{"formula": "Cd6TeS3Se2", "sg": "Cm", "xc": "DFT-r2SCAN", "lattice parameter a [Å]": 15.88, "length of lattice vector b [Å]": 4.307, "c-axis length [Å]": 10.21}